First-principles data

| Compound | Space group | Case | Theory | Wavenumber below which vibrational modes carry 50% of the heat current [cm^-1] | Wavenumber below which vibrational modes carry 90% of the heat current [cm^-1] |
|---|---|---|---|---|---|
| rhombohedral hafnium disulphide | R-3m | temperature: 600 K | r2SCAN+rVV10 | 45 | 120 |
| rhombohedral Sr3LaRhO6 | R-3c | temperature: 600 K | r2SCAN | 63 | 214 |
| hexagonal CmHBr2 | P63/mmc | temperature: 300 K | r2SCAN+rVV10 | 54 | 97 |
| orthorhombic Y3O4Br | Cmcm | temperature: 300 K | r2SCAN | 89 | 255 |
| triclinic FeGeF6 | P-1 | temperature: 300 K | r2SCAN+U | 62 | 234 |
| orthorhombic Ca2CdP2 | Cmc21 | temperature: 600 K | r2SCAN | 42 | 160 |
| alpha-iron tetraphosphide | - | temperature: 300 K | r2SCAN | 124 | 233 |
| orthorhombic Ba2CuF6 | Cmce | temperature: 300 K | r2SCAN | 46 | 255 |
| Sr3Al2N4 | Pnna | at 300 K | r2SCAN | 70 | 410 |
| IrSiS | P21/c | at 600 K | r2SCAN | 72 | 113 |
| orthorhombic yttrium oxide fluoride | Pnma | temperature: 300 K | r2SCAN | 92 | 367 |
| Pd7Se2 | P21/c | at 300 K | r2SCAN | 38 | 110 |
| tetragonal YZnSbO | P4/nmm | temperature: 600 K | r2SCAN | 59 | 392 |
| tetragonal AgAu2O4 | I41/a | temperature: 600 K | r2SCAN | 51 | 144 |
| orthorhombic barium metaniobate | Pbam | temperature: 300 K | r2SCAN | 113 | 345 |
| monoclinic Ba2CaMgAl2F14 | C2/c | temperature: 300 K | r2SCAN | 49 | 260 |
| olivine-type NaGdGeO4 | - | temperature: 300 K | r2SCAN | 51 | 128 |
| cubic AgMgCr4Se8 | F-43m | temperature: 300 K | r2SCAN | 32 | 86 |
| monoclinic Sr2Mg(BO3)2 | C2/m | temperature: 300 K | r2SCAN | 74 | 262 |
| SrB2S4 | Cccm | at 600 K | r2SCAN | 128 | 287 |
| Gd3SbO7 | Cmcm | at 300 K | r2SCAN | 66 | 379 |
| trigonal KCdZn2(BO3)2F | P-31c | temperature: 300 K | r2SCAN | 55 | 147 |
| tetragonal Cu2ZnHfS4 | I-42m | temperature: 300 K | r2SCAN | 37 | 71 |
| rhombohedral GaSiSe | R-3m | temperature: 600 K | r2SCAN+rVV10 | 63 | 161 |